Computed values

AgCuZnGeTe4(114) surface (space group I-4, tetragonal)
functional: r2SCAN+rVV10
surface energy γ: 0.53 J/m2

SmMo6S8 (samarium molybdenum sulfide) (space group R-3, rhombohedral), (21-31) slab
functional: DFT (r2SCAN)
remark: perhaps lowered by a distortion
surface energy γ: 0.72 J/m2

Bi12In3CrO28 (bismuth indium chromium oxide) (space group P1, triclinic), (010) slab
functional: DFT (r2SCAN)
surface energy γ: 0.47 J/m2

MgAs2O6(10-12) surface (space group P-31m, trigonal)
functional: DFT (r2SCAN)
surface energy γ: 0.92 J/m2